formula & space group & functional & mean distance from the Mg site to its 6 nearest neighbours [Å] \\
\hline
Mg7S2Se2Te3 & C2/m & DFT-r2SCAN & 2.811 \\
AuMgO2 & C2/m & DFT-HSE06 & 2.323 \\
magnesium hafnate & C2/m & DFT-r2SCAN & 2.207 \\
Sr2MgPbS4 & P2/m & DFT-r2SCAN & 2.793 \\